Computed values

When a Zn atom (bonded to 4 O; 3.54 Å from the defect) at an O vacancy (charge 0; the missing O was bonded to 4 In; nearest metals In at 1.7 Å, In at 1.8 Å, In at 2.5 Å, Zn at 2.9 Å and In at 2.9 Å) in amorphous indium-zinc oxide (1:2 In:Zn) is calculated with HSE06 on r2SCAN geometries (remark: such values missed their lab check; a learned potential made the glass; includes a lasting rearrangement of the glass), the ⁶⁷Zn quadrupole coupling C_Q (eQV_zz/h) is -13.7 MHz.
When a Zn atom (bonded to 4 O at 1.97 to 2.09 Å) in amorphous indium-zinc oxide (1:3 In:Zn) (melt-quench model no. 4, without defects) is calculated with r2SCAN with semicore states (remark: such values missed their lab check; a learned potential made the glass), the ⁶⁷Zn quadrupole coupling C_Q (eQV_zz/h) is 22.4 MHz.